compound & symmetry & case & functional & remark & top optical phonon [cm-1] \\
\hline
TaMg$_{4}$O$_{5}$ & I4/m, tetragonal & - & HSE06 hybrid DFT & without LO-TO splitting & 538 \\
InSnSb & P63mc & -2.4% uniaxial strain along [0001] & DFT (PBEsol) & without LO-TO splitting & 133 \\